Task: estimate the LAK on r²SCAN geometries result for an O atom (bonded to 1 Ga and 2 Zn at 1.79 to 1.94 Å) in InGaZnO4 with an amorphous structure (non-defective cell, melt-quench realization 8) (remark: such values missed their lab check; a learned potential made the glass; the sign means little, as η is near 1).
Answer: C_Q(¹⁷O) -2.78 MHz

Q: What does r²SCAN+rVV10 give for a free-standing (101) film of 5 cation layers cut from tetragonal (P42/nmc) Hf0.5Zr0.5O2 (indexed on a 3.6 × 3.6 × 5.2 Å cell, Hf and Zr in alternate planes, with 2 H2O taken up on each face per 45 Å² cell) (remark: not checked against measurements; it may have no barrier to the lower form; sensitive to the arrangement of H; only metastable)?
A: The effective coordination number CN_eff for cation plane 1, starting from the termination with the higher vacuum level is 6.2, the effective coordination number CN_eff for cation plane 2, starting from the termination with the higher vacuum level is 6.4, the effective coordination number CN_eff for cation plane 3, starting from the termination with the higher vacuum level is 6.5, the effective coordination number CN_eff for cation plane 4, starting from the termination with the higher vacuum level is 6.3 and the effective coordination number CN_eff for cation plane 5, starting from the termination with the higher vacuum level is 5.8.

Task: estimate the r²SCAN+rVV10 result for SiH3(NMe2) adsorbed on bare monoclinic HfO2(001) (associative (non-dissociative) adsorption at 0.95 nm⁻²) (remark: not checked against measurements; the surface is metastable, as it has a lower form; at best metastable, as a reacted form is lower in r2SCAN+rVV10; a bond of the surface opens).
Answer: adsorption energy (negative if bound) -2.12 eV

Q: What does r²SCAN ΔSCF on r²SCAN+rVV10 geometries give for a surface Si atom (bonded to 3 O, and to Si of the adsorbate; 1.4 Å below the adsorbate-free surface's top heavy atom) beside reacted SiCl2 (turned into Cl2HOSi (with OH from the slab, on Si)) on α-cristobalite SiO2(101) with 4.9 single silanols per nm² (coverage 0.61 per nm²) (remark: its lab check passed, but had no case like this; other products may be lower)?
A: The Si 2p3/2 core ionization energy (relative to the vacuum level of the surface with no adsorbate, calibrated using one experimental peak) is 107.89 eV, the ΔEB(Si 2p3/2) relative to the substrate line is -0.76 eV, the initial-state contribution to the substrate-referenced silicon 2p3/2 binding-energy shift is -0.28 eV and the final-state component of the Si 2p3/2 CLS (referenced to the substrate line) is -0.48 eV.

Task: estimate the r²SCAN ΔSCF on r²SCAN+rVV10 geometries result for a C atom (bonded to 3 H and F) of intact adsorbed CH3F on clean Si(100)-p(2×2) surface with asymmetric dimers (coverage 0.85 × 10¹⁴ cm⁻²) (remark: less sure, as electrons probably drifted into a level that the hole pulls down).
Answer: C 1s core ionization energy (relative to the vacuum level of the surface with no adsorbate, calibrated using one experimental peak) 292.38 eV

Q: What does r²SCAN+rVV10//rev-vdW-DF2 give for the surface reaction Si2H6_ads → SiH3SiH2_ads + H_ads on Mo(110) with 8.9 × 10¹⁴ cm⁻² of preadsorbed Cl (supercell area of 1.12 nm²) (remark: the same calculation in rev-vdW-DF2 missed its lab check on clean surfaces' barriers; the layer rearranges into a higher form than its reference, and a lower one may exist; the barrier may be far too high, as the top wasn't joined to the reactant; getting through the layer probably has a higher barrier; no saddle, as the path falls straight to the products)?
A: The maximum energy along the proposed reaction path, relative to the gas-phase reactant is 0.13 eV.

Task: estimate the DFT-r2SCAN result for Ge substituting for Ru at the unstable stacking fault for 1/3[-12-10] slip on (10-10) in Ru (elemental ruthenium) [P63/mmc, hexagonal] (remark: not checked against measurements).
Answer: ΔE_seg (site adjacent to the fault plane, nearest position, negative = segregation favored) -0.449 eV and minimum segregation energy among sites near the fault, negative if attractive -0.730 eV

Q: What does r²SCAN+rVV10 give for the polar Pca2₁ phase of HfO2 with 6.25 cat.% Mn and compensating vacancies on 3.12% of O sites (relaxed lattice parameters and positions (zero stress), one Hf30Mn2O62 SQS, no configurational averaging)?
A: The average AIM (Bader) charge of Mn is 1.50 e, the average AIM (Bader) charge of Hf is 2.72 e and the average AIM (Bader) charge of O is -1.37 e.